PBE+SOC predicts that a sheet of WTe2 (-1.5% biaxial strain in its plane) has an E_vac − E_VBM of 4.4 eV.
DFT (PBEsol) gives an atomically thin sheet of AlSe (+1.5% uniaxial strain along the shortest lattice vector) an E_vac − E_VBM of 5.1 eV.
HSE06@PBE predicts that an atomically thin sheet of MoO3 (+1% in-plane biaxial strain) has an E_vac − E_VBM of 9.7 eV.
HSE06@PBE predicts that an atomically thin sheet of ordered In0.5Ga0.5S0.5Se0.5 (uniaxial strain of +4.8% in the sheet plane, transverse to the shortest primitive vector) (remark: doubtful) has an E_vac − E_VBM of 6.6 eV.